First-principles data

[SevenNet-l3i5 (machine-learned potential)] La₂AlGaO₆ (P4/mmm, no. 123), periodic 1/1 multilayer: formation energy from the elements = -3.0 eV per atom